DFT results

At the HSE06 level, the Sr–F complex (SrZr–FO) in monoclinic ZrO2 shows a binding energy (positive if they attract) (F_O(+1) + Sr_Zr(-2) → F_O–Sr_Zr(-1)) of 0.86 eV.